First-principles data

We ran optB88-vdW//rev-vdW-DF2 on the reaction SiH3CH3* → CH3* + SiH3* on Si-terminated CoSi2(111) precovered with 5.4 Co per nm² (1.12 nm² cell) (remark: the same calculation in rev-vdW-DF2 missed its lab check on clean surfaces' barriers; only an estimate, as no saddle converged) and found that its TS energy vs. gas-phase reactant is -0.94 eV. We ran r2SCAN with half a core hole on the O atom (of those within 4 Å) whose 1s level changes most at an O vacancy (charge +2) in amorphous In-Zn oxide (In:Zn = 1:1) (remark: such values missed their lab check; a learned potential made the glass; some sites aren't minima in HSE06; some sites include a lasting rearrangement of the glass) and found that its shift of the O K-edge absorption threshold with respect to the same atom in the absence of the defect, maximum across 32 sites is 0.55 eV, its standard deviation (1σ) of the O K-edge absorption onset shift over 32 sites is 0.41 eV, its average defect-induced shift in the oxygen K-edge absorption onset over the 9 sites with 2 In and 2 Zn bonded neighbours, each referenced to the same atom without the defect is -0.22 eV, its shift of the O K-edge absorption onset relative to the same atom without the defect, mean over the 4 sites bonded to 3 In is -0.12 eV, its average defect-induced shift in the oxygen K-edge absorption onset over the 8 sites with 3 In and 1 Zn bonded neighbours, each referenced to the same atom without the defect is -0.17 eV and its average defect-induced shift in the oxygen K-edge absorption onset over the 6 sites with 1 In and 3 Zn bonded neighbours, each referenced to the same atom without the defect is -0.01 eV. We ran RPBE on r2SCAN geometries on interstitial tin diffusion in HfB2 (P6/mmm) (remark: not checked against measurements; may not be converged with the cell's size) and found that its solution energy at the highest saddle point, relative to bulk Sn is 16.42 eV. When oxygen interstitial defect in amorphous In-Ga-Zn oxide of metal composition In:Ga:Zn = 4:1:1 (at a site where it rests at charge 0 as a peroxide ion, with O bonded to In at 2.15 Å, In at 2.37 Å, and O bonded to In at 2.15 Å, In at 2.28 Å, In at 2.38 Å, Fermi level at the conduction band minimum, against ½O2) is calculated with HSE06 (remark: a learned potential made the glass; not checked against measurements, and a related check on crystals missed; one site in one model; includes a lasting rearrangement of the glass), the formation energy at charge -2 is -0.76 eV. When the complex formed by a hydrogen interstitial defect and vanadium at the silicon position in 4H-SiC (P63mc) (4H polytype, charge +1, spin 1/2, on the quasi-cubic site of Si, about C1 symmetry, nucleus: C with 3 Si at 1.87 to 1.91 Å and 1 V at 1.89 Å, 1.89 Å from the atom with the most spin) is calculated with DD-PBE0 on HSE06 geometries, the carbon-13 contact hyperfine coupling is -14.1 MHz, the b(¹³C) (where A∥ = a + 2b) is -1.40 MHz and the N↑ − N↓ in the atom's Voronoi cell is -0.034 electrons. We ran DD-PBE0 on HSE06 geometries on the Si_Al–O_N center in wurtzite AlN (charge +1, spin 1/2, about Cs symmetry, nucleus: O with 3 Al at 1.82 Å, part of the defect, 2.6 Å from the atom with the most spin) (remark: this charge is never the stable one) and found that its ¹⁷O hyperfine coupling (Axx + Ayy + Azz)/3 is -154 MHz, its A_dip(¹⁷O) (A∥ = A_iso + 2A_dip) is -19.6 MHz, its ¹⁷O nuclear quadrupole coupling e²Qq/h is 3.09 MHz and its N↑ − N↓ in the atom's Voronoi cell is 0.157 electrons. We ran r2SCAN+rVV10 on the reaction Sn-O + NH3 → Sn-NH2 + H-O of one molecule with one Sn-O bond in ZnSnO3 in non-crystalline form (at one 1.96 Å bond picked for a low transition state, with the attacked Sn bonded to 5 O, and the leaving O to 1 Sn and 2 Zn at angles of 110° and 112° to the bond, with the molecule beside it, before it reacts) (remark: a learned potential made the glass; other bonds change too) and found that its separation between the Sn under attack and the departing O is 2.05 Å, its Sn–N_mol distance at the attacked Sn is 2.15 Å, its distance between the attacking molecule's nitrogen and the transferring hydrogen is 1.02 Å and its separation between the departing oxygen and the hydrogen being transferred is 2.05 Å. When the N_O–Li_Zn center in InGaZnO4 (P2/m) (with its cations ordered, on the O site with 2 Ga + 2 Zn neighbours at a mean 2.03 Å, net spin 2 μB at charge +2 and 1 μB at charge +1, in a metastable form at charge +1) is calculated with HISS (remark: one charge is never the lowest (negative U); such values missed their lab check), the lattice relaxation energy in charge state +2, starting from the relaxed structure of charge state +1 is 1.66 eV and the lattice relaxation energy in charge state +1, starting from the relaxed structure of charge state +2 is 1.65 eV. When the reaction IrCp(CO)2* → Ir(cyclo[CCHCHCHCH])(CO)2* + H* on Ir(211) precovered with 1.6 (Cp) per nm² (1.82 nm² cell) is calculated with harmonic transition-state theory on RPBE//rev-vdW-DF2 (remark: may be too fast, as any rise to the separated fragments isn't counted), the log10(kf/s⁻¹) at 200 °C is 8.0, the log10(kf/s⁻¹) at 300 °C is 8.9, the log10(kf/s⁻¹) at 400 °C is 9.5 and the log10 of the unblocked reaction probability per gas-surface encounter at 300 °C (no blocking by the layer) is 0.0. When one Nb atom filling a single Al vacancy 2.1 Å beneath the Al/Ru-terminated (110) facet of RuAl is calculated with rev-vdW-DF2, the z(Nb) − z(top atoms of clean surface) is -2.05 Å, the deviation of the niobium atom from the regular lattice position is 0.07 Å, the Nb–Ru nearest-neighbour distance is 2.61 Å, the Nb–Al nearest-neighbour distance is 2.98 Å, the Bader effective charge of Nb is 1.23 e and the maximum host-atom displacement Δr_max is 0.09 Å. When Ir on Ga's site in zinc-blende GaAs (F-43m) (net spin 2 μB at charge 0 and 3 μB at charge -1) is calculated with HISS (remark: the spin is unsure; such values missed their lab check), the luminescence band width at 0 K for capture of an electron by the defect with charge 0 is 0.12 eV and the emission linewidth at 0 K for hole capture by the -1 charge state is 0.12 eV. When CH3CH2CH adsorbed on Al-terminated Ni2Al3(10-11) is calculated with RPBE//rev-vdW-DF2 (remark: the same calculation in rev-vdW-DF2 missed its lab check), the formation energy ΔEf with respect to gaseous CH4 and H2 is 2.19 eV. When interstitially incorporated La in amorphous Ti35Al15N50 (relaxed from the largest voids, mean over sites) is calculated with PBEsol on r2SCAN geometries (remark: the same calculation in r2SCAN missed its lab check; a learned potential made the glass; an estimate, as the glass settled further at some sites; single hops understate the barrier to diffusion), the solution energy at the saddle point of the lowest-barrier hop, relative to bulk La is 1.33 eV. When Al(CH3)2Cl(ads) → Al(CH3)2(ads) + Cl(ads) on acac-precovered (2.4 nm⁻²) Al/Ni-terminated NiAl(110) (1.64 nm² cell, acac: acetylacetonate) is calculated with harmonic transition-state theory on RPBE//rev-vdW-DF2 (remark: the saddle has no imaginary mode on a rigid slab; may be too fast, as any rise to the separated fragments isn't counted; the reactant is unbound in this method, so this means little), the log10(kf/s⁻¹) at 200 °C is 12.4, the log10(kf/s⁻¹) at 300 °C is 12.4 and the log10(kf/s⁻¹) at 400 °C is 12.5. When an antiparallel bilayer of Sb2Te3 sliding from AbCaB CbAcB to AbCaB AcBaC stacking (sites lettered from the bottom, anions in capitals) is calculated with r2SCAN+rVV10 (remark: not checked against measurements), the change in the electrostatic potential step (top vacuum minus bottom vacuum) is -89.5 mV, the 2D switchable OOP polarization (half the absolute change in dipole moment per area) is 0.396 pC/m, the interlayer cohesive energy is 19.98 meV Å⁻², the energy barrier to lateral sliding of the layers is 28.29 meV per unit cell, the energy barrier per unit area for interlayer sliding is 1.798 meV Å⁻² and the maximum interlayer shear stress is 369 MPa. When the reaction O-H* + Ta(OEt)5 → O-Ta(OEt)4* + EtOH (first ligand exchange) on hydroxylated α-Al2O3(0001), with 15.3 bridging OH per nm² (1.37 nm² cell) is calculated with HSE06-D3(BJ)//r2SCAN+rVV10 (remark: not checked against measurements), the adsorption energy E_ads of the reactant (negative = exothermic) is -2.21 eV, the energy of reaction ΔEr (reactants and products both separated) is -0.74 eV, the final-state energy with the by-product desorbed, referenced to the isolated reactants (best site found) is -1.52 eV, the E(adsorbed products before desorption) − E(separated reactants) is -2.22 eV and the E_des of the gas-phase product is 1.48 eV. We ran HISS on interstitial carbon close to the interface of Al2O3 with the (0001) face of 4H-SiC (4.0 Å into the amorphous Al2O3 from interface 2, the C face, (000-1), of 4H-SiC against Al2O3, bonded to 1 Al + 2 O at charge +2, bonded to 5 Al at charge -4) (remark: one site in one model; includes a wider rearrangement of the stack; not converged with the cell's size; the same calculation in HSE06 missed its lab check) and found that its ε(+2/0) − E_VBM, 4H-SiC is 1.18 eV. We ran HSE06 on a Sr_Hf center in HfO2 (Pca21) (charge -1, spin 1/2, about C1 symmetry, nucleus: O with 1 O at 2.07 Å and 4 Hf at 2.18 to 2.32 Å, 2.07 Å from the atom with the most spin) (remark: this charge is never the stable one; the electron may be partly the host's own) and found that its ¹⁷O principal hyperfine coupling constant (smallest in magnitude) is -16.8 MHz, its intermediate-magnitude principal value of the ¹⁷O hyperfine tensor is -17.2 MHz, its ¹⁷O HFC principal value Aii (greatest in magnitude) is -193 MHz and its core contribution to the ¹⁷O Fermi contact term is 49.9 MHz. When an N atom (bonded to 1 H at 1.00 Å and 3 Ga at 1.95 Å; bonded to the added H; 6.4 Å into the GaN from the interface at the N face (000-1) of GaN) at interstitial H (charge +1; 5.4 Å into the GaN from the interface at the N face (000-1) of GaN) in a stack of pseudomorphic Al0.25Ga0.75N on GaN(0001) is calculated with PBEsol ΔSCF on HSE06 geometries (remark: atoms' shifts narrowly missed their lab check; one small model of the interface; the alloy is an ordered stand-in), the N 1s CLS vs. the mean BE in the defect-free GaN interior is 1.09 eV and the screening part of ΔBE(N 1s) vs. avg. BE inside defect-free GaN is 0.38 eV. We ran RPBE ΔSCF on r2SCAN+rVV10 geometries on a C atom (in CO; bonded to O, and to 4 Cu of the surface) of reacted W(CO)6 (split into C5O5W (on Cu) and CO (on Cu)) on bare Cu(100) slab (coverage 0.99 per nm²) (remark: its lab check passed, but had no case like this; other products may be lower) and found that its C 1s binding energy (referenced to the Fermi level, calibrated to one measured line) is 285.34 eV. When antipolar orthorhombic (Pbca) ZrO2 co-doped with 3.12 cat.% Ge and 3.12 cat.% Ce (stress-free, one quasi-random Zr30GeCeO64 cell) is calculated with GGA-PBEsol (remark: not checked against measurements), the smallest of the three pseudocubic lattice parameters is 5.032 Å, the bpc (apc ≤ bpc ≤ cpc) is 5.077 Å and the pseudocubic long-axis length is 5.244 Å. When CaAu2 (Imma) ((100) top surface, current along [010], single crystal with fully diffuse surfaces) is calculated with r2SCAN + a Boltzmann size-effect model (remark: not checked against measurements; its bulk resistivity comes from a calculation that missed its lab check), the 295 K resistivity of a square nanowire, 5 nm × 5 nm cross-section is 50.4 micro-ohm cm, the 295 K resistivity of a square nanowire, 10 nm × 10 nm cross-section is 34.0 micro-ohm cm and the 295 K resistivity of a square nanowire, 20 nm × 20 nm cross-section is 25.5 micro-ohm cm. When the Si_Ga–Mn_Ga center in α-GaN (charge 0, Cs symmetry) is calculated with RPBE at r2SCAN's lattice, the interatomic distance d_Si–N from the defect Si, averaged over 4 adjacent N atoms is 1.776 Å. We ran RPBE on Al at the coincidence interface of Rh(111) with N-terminated wurtzite AlN(000-1) (one solute atom per 0.75 nm², matched at 4:3 surface cells, rotated by 30°, AlN strained by -0.1% and -0.1%) (remark: not checked against measurements; an idealized interface, with no sites tried inside the AlN) and found that its minimum segregation energy over all sites, relative to a substitutional site in bulk Rh (negative if bound) is -0.29 eV.